## Rh₃CoGa₂ [P2/m]
DFT-r2SCAN results
mass density: 10.58 g/cm3
avg. NN distance rNN: 2.557 Å
length of lattice vector a: 4.198 Å
lattice constant b: 2.983 Å
c: 6.696 Å
β angle of the conventional unit cell: 108.3 degrees

## In8SnPb [C2/m], -2.4% biaxial strain in the (010) plane
DFT-r2SCAN results
V/N: 26.8 Å³ per atom

## AlNiP [P6₃/mmc], on the lattice of MgNiP
PBEsol+DMFT results
highest long-lived on-site d-electron moment in the paramagnetic (PM) phase: 0.054 μB
largest instantaneous d-shell moment m_inst: 0.980 μB
quasiparticle mass enhancement: 1.141

## Cd5ZnSe6 [P3m1], on the lattice of Cd5ZnS6
DFT-r2SCAN results
avg. NN distance rNN: 2.494 Å
⟨dNN⟩ (Se site, 4-fold coordination): 2.514 Å

## LiTlO [R3̄m]
DFT (LDA) results
lowest ω_opt(Γ) (< 0 if imaginary): 41.32 cm-1

## VTaSi [P4/nmm]
optB88-vdW results
V/N: 15.7 Å³ per atom

## Ga2AlAsSeS2 [Cm]
DFT-HSE06 results
average bond length from Se to its 2 closest atoms: 2.321 Å
average bond length from S to its 2 closest atoms: 2.332 Å

## ZnAl2SnN4 [Pm]
DFT-PBEsol results
isotropic aggregate VS: 4.099 km s⁻¹
elastic-constant Debye temperature TD: 595.8 K

## Ca3Ga3Ge2SbO14 [P321]
DFT-HSE06 results
remark: without LO-TO splitting
highest-frequency Γ mode without LO–TO splitting: 844 cm-1

## CaBiO₂Cl [P2₁/m]
SOGGA11-X results
calculated energy gap: 6.38 eV

## CV₂ [P3̄m1], -1.2% uniaxial strain along [11-20]
HISS results
remark: doubtful
average electron speed at the Fermi level: 3.562 10⁵ m/s

## In3AlAs2Sb2 [Pmm2], +3% uniaxial strain along [010]
GAM results
lowest ω_opt(Γ) (< 0 if imaginary): 41.68 cm-1

## Rb₂AlF₆ [P3̄m1]
DFT-HSE06 results
remark: doubtful: the run may have ended in a false, metastable or unconverged electronic or spin state
lowest ω_opt(Γ) (< 0 if imaginary): -242.4 cm-1

## MnRu₂Sb [Fm3̄m]
DFT-HSE06 results
lowest ω_opt(Γ) (< 0 if imaginary): 198.6 cm-1

## Mn₂OsSi [Pmmm], +2.4% biaxial strain in the (100) plane
DFT-r2SCAN results
remark: doubtful: the run may have ended in a false, metastable or unconverged electronic or spin state
mean density of states in a window of roughly ±0.2 eV centred on EF: 0.707 states/eV per atom
average electron speed at the Fermi level: 3.331 10⁵ m/s
spin polarization near the Fermi level: -6.51 %
largest single-site spin moment (m_max): 3.425 μB
strain energy per atom: 101.6 meV per atom
avg. in-plane stress (+ = tension): 5.218 GPa

## BNbO₄ [F4̄3m]
DFT-r2SCAN results
low-frequency dielectric constant: 5.5